{"compound": "amorphous mixed oxide of indium, gallium and zinc in the atomic proportions 1:1:2", "system": "Zn atom (bonded to 4 O; 2.52 Å from the defect) at interstitial H (charge -1; as a hydroxyl; nearest metals Zn at 2.4 Å, Zn at 2.4 Å, Zn at 2.5 Å, Zn at 2.8 Å and In at 2.9 Å)", "method": "LAK on r²SCAN geometries", "remark": "such values missed their lab check; a learned potential made the glass; it may ionize in a larger cell; metals trap two of the electrons, and in HSE06 such forms are almost never as stable as charge +1; includes a lasting rearrangement of the glass; the sign means little, as η is near 1", "⁶⁷Zn quadrupole coupling constant (C_Q) [MHz]": -18.1}
{"compound": "Al(CH3CH(CH2)CH3)Cl2* → AlCl2* + CH3CH(CH2)CH3* on RuAl(110) (mixed Al/Ru termination)", "method": "harmonic transition-state theory on r²SCAN+rVV10//rev-vdW-DF2", "remark": "the same calculation in rev-vdW-DF2 missed its lab check on barriers; the slab's lower magnetic state isn't used", "lg(k_fwd/s⁻¹) at 200 °C": 7.1, "lg(k_fwd/s⁻¹) at 300 °C": 8.1, "lg(k_fwd/s⁻¹) at 400 °C": 8.8, "log10 kb (s⁻¹ per site, unit coverages) at 300 °C": 7.6, "log10 of the reaction probability per incident gas molecule at 300 °C": 0.0}
{"compound": "gaseous TiCp(OMe)2", "system": "name: (cyclopentadienyl)dimethoxotitanium", "method": "G0W0@ωB97X-D3(BJ)//ωB97X-D3(BJ)", "remark": "not checked against measurements", "negative of the energy of occupied level 1 relative to vacuum, counted from the highest, degenerate levels grouped [eV]": 6.8, "negative of the energy of occupied level 2 relative to vacuum, counted from the highest, degenerate levels grouped [eV]": 8.9, "negative of the energy of occupied level 3 relative to vacuum, counted from the highest, degenerate levels grouped [eV]": 9.2, "negative of the energy of occupied level 4 relative to vacuum, counted from the highest, degenerate levels grouped [eV]": 9.9, "negative of the energy of occupied level 5 relative to vacuum, counted from the highest, degenerate levels grouped [eV]": 10.3, "negative of the energy of occupied level 6 relative to vacuum, counted from the highest, degenerate levels grouped [eV]": 10.8}
{"compound": "NbSi2 (niobium disilicide)", "space_group": "P6222", "system": "freestanding (0001) thin film (t = 2.2 nm), conduction along [10-10] at 300 K, 10 atomic planes thick", "method": "r2SCAN", "remark": "not checked against measurements", "width-normalized ballistic conductance at ΔEF = -0.2 eV [G₀/nm]": 10.5, "width-normalized ballistic conductance at ΔEF = -0.1 eV [G₀/nm]": 10.6, "width-normalized ballistic conductance at ΔEF = +0.1 eV [G₀/nm]": 9.22, "width-normalized ballistic conductance at ΔEF = +0.2 eV [G₀/nm]": 8.98}
{"compound": "free-standing La2O3 (01-11) thin film of 6 cation layers (hexagonal, P-3m1)", "system": "each face with 1 O swapped for 2 Cl apiece per 55 Å² cell, 2 × 1 lateral supercell, indexing cell 3.9 × 3.9 × 6.1 Å", "method": "r²SCAN+rVV10", "remark": "not checked against measurements", "deviation of the cation interplanar spacing d_1,2 from its bulk value (planes indexed from the surface, averaged over the two film surfaces) [%]": -0.6, "deviation of the cation interplanar spacing d_2,3 from its bulk value (planes indexed from the surface, averaged over the two film surfaces) [%]": 2.1, "deviation of the cation interplanar spacing d_3,4 from its bulk value (planes indexed from the surface, averaged over the two film surfaces) [%]": -0.6}
{"compound": "adsorbate-free W (110) facet", "system": "reacted Mo(NtBu)2(NMe2)2 (split into C10H24MoN3 (on W) and C2H6N (on W)), θ = 0.67 nm⁻²", "method": "r²SCAN on r²SCAN+rVV10 geometries", "remark": "other products may be lower", "electron work function (EWF) with adsorbate [eV]": 3.38}
{"compound": "Sr-doped monoclinic HfO2 (P21/c) with 3.12% of cation sites doped, charge-compensating O vacancies on 1.56% of O sites and uncompensated O vacancies on a further 1.56%", "system": "fully relaxed Hf31SrO62 supercell, one special quasi-random structure", "method": "HSE06", "remark": "not checked against measurements", "calculated band-gap energy (counting any defect levels) [eV]": 2.07}
{"compound": "wurtzite aluminum nitride", "space_group": "P63mc", "system": "Li atom occupying an Al lattice site next to a Li atom occupying an Al lattice site, lowest-energy structure taken separately for each charge", "method": "HSE06", "remark": "the pair may not be bound; not checked against measurements", "ε(-2/-3) − E_VBM at ΔV/V = -1.5% (hydrostatic) [eV]": 2.198, "ε(-2/-3) − E_VBM at ΔV/V = +1.5% (hydrostatic) [eV]": 2.183, "defect level E(-2/-3) − Ev, (001) biaxial strain of -2% [eV]": 2.446, "defect level E(-2/-3) − Ev, (001) biaxial strain of +2% [eV]": 1.945, "(-2/-3) charge transition level above the VBM at -1% strain under uniaxial stress along [100], most favorable defect orientation [eV]": 2.251, "(-2/-3) charge transition level above the VBM at +1% strain under uniaxial stress along [100], most favorable defect orientation [eV]": 2.160}
{"compound": "first transition state in the aqueous cleavage of the Si-H bond of Si(OSiH3)2(SiH3)-H (a cluster model of silicon's native oxide) by water (helped by NH3)", "system": "3 further explicit waters, etchant at 1 mol/L, associative path; at this point: Si-O forms and H transfer", "method": "B3LYP-D4/C-PCM", "Si–H_LG distance (LG: leaving group) [angstrom]": 1.488, "magnitude of the imaginary frequency ν‡ [cm^-1]": 796, "length of the forming Si–O bond [angstrom]": 1.898, "attack angle relative to the bond to the leaving group [°]": 85}
{"compound": "Mo in fcc Ir (at the Σ3 (111)[1-10] coherent twin STGB)", "system": "sitting substitutionally on Ir positions, solute excess counted as 3.12 solute atoms per nm²", "method": "LAK + Landauer transport", "remark": "the same calculation in r2SCAN missed its lab check on pure metals' clean boundaries; may not be converged", "segregation-induced change in GB specific resistance [fΩ m²]": 0.185, "specific resistance [fΩ m²]": 0.284, "average reflection probability R [%]": 34.5, "Landauer–Büttiker conductance per unit area [×10¹⁵ S/m²]": 1.214}
{"compound": "gas-phase dissociation BMe3(PMe3) → BMe3 + PMe3", "method": "B2GP-PLYP-D3(BJ)//ωB97X-D3(BJ)", "remark": "not checked against measurements", "bond strength (BDE, 0 K) [eV]": 0.72}
{"compound": "alpha-quartz silica", "space_group": "P3221", "system": "Ga atom occupying a Si lattice site next to a Mg atom occupying a Si lattice site, lowest-energy structure taken separately for each charge", "method": "HSE06", "remark": "the supercell may bias an open shell's anisotropy; not checked against measurements", "lowest principal elastic dipole moment at charge 0 (positive sign: defect expands the lattice) [eV]": -7.5, "median of the three elastic dipole tensor eigenvalues for the defect with charge 0 (positive when the crystal tends to expand) [eV]": 2.9, "highest principal component of the elastic dipole tensor, P_max (charge state 0, positive for expansion of the host) [eV]": 9.0}
{"compound": "ordered Mg0.5Zn0.5O", "space_group": "Pmc21", "system": "Ru atom occupying a Mg lattice site, chemically ordered alloy", "method": "r²SCAN with HSE06 band edges", "maximum stable charge state [e]": 3, "lowest stable defect charge state [e]": 0.00}
{"compound": "wurtzite gallium nitride", "system": "B atom occupying a Ga lattice site next to a Ga monovacancy, total spin moment of 2 μB in the +1 charge state and 3 μB in the 0 charge state", "method": "HSE06", "remark": "the same atoms are lower as another defect; may be a broken-symmetry spin state; the spin is unsure; the carrier changes its orbital on the way; such barriers missed their lab check, and real ones can be far lower", "Marcus activation energy for hole capture by the defect in charge state 0 [eV]": 0.05}
{"compound": "Sc-P co-doped Pbcn HfO2 (3.12 cat.% Sc, 3.12 cat.% P)", "system": "fully relaxed Hf30ScPO64 supercell, one special quasi-random structure", "method": "HSE06 on r²SCAN+rVV10 geometries", "remark": "not checked against measurements", "calculated band-gap energy (counting any defect levels) [eV]": 6.23}
{"compound": "Be atom dissolved interstitially in amorphous ZrB2", "system": "inserted into the largest voids, then relaxed, average over sites", "method": "RPBE on r²SCAN geometries", "remark": "not checked against measurements; a learned potential made the glass", "heat of solution relative to bulk Be [eV]": -0.32}
{"compound": "hydroxylated bixbyite In2O3(111) surface with a bridging OH density of 3.4 nm⁻²", "system": "reaction O-H* + Sn(iPr)(NMe2)3 → O-Sn(iPr)(NMe2)2* + HNMe2 (first ligand exchange), 1.78 nm² slab cell", "method": "rev-vdW-DF2//r²SCAN+rVV10", "remark": "r2SCAN+rVV10 missed its lab check on barriers; the path ends above the lowest product, and the step's own rise may be far lower", "overall barrier height, largest energy difference between any state and a later, higher one, counting desorption [eV]": 0.71}
{"compound": "CH2OH adsorbed on Ru(0001) precovered with 1.9 (MeCp) per nm²", "system": "1.59 nm² cell", "method": "rev-vdW-DF2", "remark": "this method missed its lab check on clean surfaces; the clean surface's cell may differ in width", "change in adsorption energy relative to the clean surface (positive = weaker binding) [eV]": 0.10}
{"compound": "Si-O bond breaking by F⁻ in the water-solvated Si(CH3)(OH)2-OSiH3 cluster model of a low-dielectric-constant organosilicate", "system": "etchant 1 mol dm⁻³, 1 additional explicit solvent water, associative mechanism", "method": "ωB97M-V/SMD//B3LYP-D4", "remark": "this method missed its lab check; with so few waters the separated reactants lie too high, so the etchant seems too reactive", "electronic energy ΔE of the prereaction complex referenced to the free reactants [kJ mol⁻¹]": -62.8, "relative electronic energy of TS1 (Si–F bond forming, separated reactants = 0) [kJ mol⁻¹]": -36.6, "E_elec rel. to isolated reactants (INT, adduct) [kJ mol⁻¹]": -48.7, "electronic energy of the second transition state (Si–O bond breaking) with respect to the isolated reactants [kJ mol⁻¹]": -22.9, "Eel(product complex) − Eel(separated reactants) [kJ mol⁻¹]": -46.2}
{"compound": "a 5-atom In cluster on monolayer 1T-PtSe2", "system": "lowest form found, unreacted with the surface", "method": "rev-vdW-DF2", "remark": "the same calculation in r2SCAN+rVV10 missed its lab check", "cluster binding energy per atom vs. separated adatoms on the surface (positive = bound) [eV]": 0.10, "ΔE for detaching one adatom to infinite separation on the surface [eV]": 0.19, "cohesive energy per atom of the adsorbed cluster, including its bonding to the surface, vs. free atoms (positive = bound) [eV]": 1.91, "ΔE of fission into supported clusters of size 3 and 2 [eV]": 0.43}
{"compound": "free-standing (101) slab of tetragonal (P42/nmc) Hf0.5Zr0.5O2 with 8 cation layers", "system": "Miller indices referred to a 3.6 × 3.6 × 5.2 Å cell, alternating Hf and Zr planes, 4 O each replaced by 2 F per surface per 45 Å² cell", "method": "r²SCAN+rVV10", "remark": "the same calculation in HSE06 missed its lab check; it may have no barrier to the lower form; only metastable; the k-mesh can miss a band edge", "ionisation energy I from bulk Ev at the face with higher E_vac [eV]": 8.33, "bulk-based ionization potential (IP) of the surface with lower E_vac [eV]": 8.23}
{"compound": "4H-silicon carbide", "system": "interstitial Ru atom, total spin moment of 1 μB in the -1 charge state and 0 μB in the -2 charge state", "method": "HISS", "remark": "this method missed its lab check", "charge-state transition level (-/2-) referenced to the VBM [eV]": 2.88, "charge-state transition level (-/2-) under the CBM [eV]": 0.80}
{"compound": "MoN (molybdenum mononitride)", "space_group": "Pnma", "system": "one C atom captured by the Mo monovacancy, C coordinated by 1 N, host N off-site, including the vacancy formation energy, C supplied by CH4 with H2 given off, μ_Mo of elemental Mo", "method": "r2SCAN", "remark": "not checked against measurements; the defect's cell may have distorted, which slightly raises its energy", "heat of solution without zero-point correction [eV]": 4.86, "solution energy E_sol including zero-point energy [eV]": 4.33}
{"compound": "reaction Ni(CH2CHCH2)(Cp)* → Ni(cyclo[CCHCHCHCH])(CH2CHCH2)* + H* on Ni/Si-terminated NiSi(111) precovered with 1.9 (Cp) per nm²", "system": "simulation cell of 1.54 nm² in the surface plane", "method": "r²SCAN+rVV10//rev-vdW-DF2", "remark": "the same calculation in rev-vdW-DF2 missed its lab check on clean surfaces' barriers; the clean surface's cell may differ in width; it binds differently on the clean surface", "ETS(covered) − ETS(clean), both relative to the gas phase [eV]": 0.10}
{"compound": "GeO2 glass", "system": "one NH3 molecule, energetically preferred site in one glass model, centered 2.35 Å from the nearest atom of the unperturbed network, closest approach N–Ge at 2.09 Å", "method": "PBE0-D3(BJ) on r²SCAN+rVV10 geometries", "remark": "not checked against measurements; a learned potential made the glass", "insertion energy (from the gas phase, negative when bound) [eV]": -1.10}
{"compound": "a 6-atom Mg cluster on Pt(111)", "system": "lowest heaped or upright form", "method": "r²SCAN+rVV10", "remark": "the program warned about an electronic state", "min. d(Mg–Mg), intracluster [angstrom]": 2.99, "shortest bond length to surface Pt [angstrom]": 2.53, "sum of the Bader charges of the cluster atoms [e]": 5.73, "sum of the Hirshfeld spin moments of the cluster atoms [μ_B]": 0.0, "cluster/support interaction energy with the isolated cluster kept at its adsorbed geometry (positive for attraction) [eV]": 15.11}
{"compound": "ferroelectric o-phase (Pca21) Hf0.5Zr0.5O2 (001) layer between two grounded Ti-terminated TiN (111) contacts", "system": "8 cation planes thick, ordered alloy, rock-salt TiN strained to fit the film, abrupt single-domain model, polarization counted from cubic fluorite, with 1 O added for each outermost cation at its top interface, at the bottom electrode", "method": "spin-polarized r²SCAN+rVV10 on geometries relaxed without spin", "remark": "the same calculation in r2SCAN+rVV10 missed its lab check; a band edge is near the Fermi level in r2SCAN+rVV10, so carriers may spill into the film; electrons in the film probably pin an interface's barrier; includes any change in the interface's bonding", "ΔΦB for electrons (P away from electrode − P toward electrode) [eV]": 0.44}
{"compound": "amorphous mixed oxide of indium, gallium and zinc in the atomic proportions 2:3:1", "system": "O atom (bonded to 1 In, 1 Ga and 2 Zn at 1.85 to 2.30 Å), sample 5, generated by quenching, no defect introduced", "method": "LAK on r²SCAN geometries", "remark": "such values missed their lab check; a learned potential made the glass", "¹⁷O quadrupolar coupling constant C_Q [MHz]": 3.02}
{"compound": "ZrSiO4 (zirconium silicate)", "space_group": "I41/amd", "system": "Zr monovacancy, total spin moment of 1 μB in the -1 charge state and 0 μB in the -2 charge state", "method": "HISS", "remark": "one charge is never the lowest (negative U); from an extrapolated curve; such barriers missed their lab check, and real ones can be far lower", "classical hole trapping barrier from configuration-coordinate potential energy curves, defect charge -2 before capture [eV]": 0.06}
{"compound": "amorphous Si2N2O surface with 1.7 NH2/nm², 3.4 OH/nm² and 3.4 NH/nm²", "system": "etch step (*NH)2(*O)SiF + HF(g) → (*NH)(*O)SiF2 + *NH2 (HF breaking the Si-N back bond), 1.18 nm² cell, at the silicon atom that initially has bonds of 1.59 Å to fluorine, 1.64 Å to oxygen and 1.69 and 1.71 Å to nitrogen and loses the 1.71 Å bond", "method": "r²SCAN+rVV10", "remark": "this method missed its lab check on barriers; a higher saddle may lie on the way; its edge-sharing tetrahedra may be unusually reactive; one patch of a glass that a learned potential made; one site of one small amorphous model; the surface is metastable, as it has a lower form", "reaction barrier measured from the adsorbed initial state [eV]": 1.27}
{"compound": "H/Al(111) at a coverage of 1.2 atoms/nm²", "system": "recoil ejection of AlH from the surface, kick along the outward normal to the group AlH as a whole, which has 9 Al-Al and 2 H-Al bonds to the surface and whose Al lies 0.86 Å below the highest atom, 0.83 nm² cell at 0 K, one trajectory after a recoil of 4.734 eV, the departing fragment being the kicked atoms with any ligands that hung on them, less any that have broken away", "method": "r²SCAN molecular dynamics", "restoring force acting on the outgoing fragment, t = 9.24 fs [eV/Å]": 1.13, "restoring force acting on the outgoing fragment, t = 19.11 fs [eV/Å]": 1.04, "restoring force acting on the outgoing fragment, t = 29.6 fs [eV/Å]": 1.19, "restoring force acting on the outgoing fragment, t = 40.8 fs [eV/Å]": 0.50, "restoring force acting on the outgoing fragment, t = 52.83 fs [eV/Å]": 1.17, "restoring force acting on the outgoing fragment, t = 65.39 fs [eV/Å]": 1.44}
{"compound": "(2×1)-reconstructed Si(100) surface with each dimer atom capped by one F", "system": "F atom (in C4F5; bonded to C; F-C 1.31 Å; one of 4 alike) of reacted hexafluorobutadiene (split into C4F5 (on Si) and F (on Si)), θ = 0.85 nm⁻²", "method": "PBEsol ΔSCF on r²SCAN+rVV10 geometries", "remark": "its lab check passed, but had no case like this; other products may be lower", "BE(F 1s) relative to E_vac of the surface prior to adsorption (single-line experimental calibration) [eV]": 693.86}